Computed values

cubic FeMoV6 (space group Pm-3), neutral Va_Mo defect, supercell size: 32 atoms, reference: pure elements; SCAN+rVV10 (remark: doubtful: it includes the strain energy of another functional's geometry); formation energy: 2.80 eV